Computed values

Sn-doped InGaZnO$_{4}$ (R3m, 25% of Zn sites substituted, 3.1×10²¹ cm⁻³), Ga and Zn in different layers, q = 0 dopant with periodic images, r2SCAN lattice of the undoped host, site point group m
functional: r2SCAN meta-GGA
remark: not checked against measurements; the host is distorted throughout the cell; another form is close in energy, and other methods may prefer it
c-axis lattice strain upon cell relaxation: 2.163 %
relative linear expansion perpendicular to c expected on cell optimization: 0.544 %
ratio of linear lattice strain to dopant concentration, ε/N: 3.53 Å3
calculated ΔE$_{g}$ from dopant-induced strain only: -0.153 eV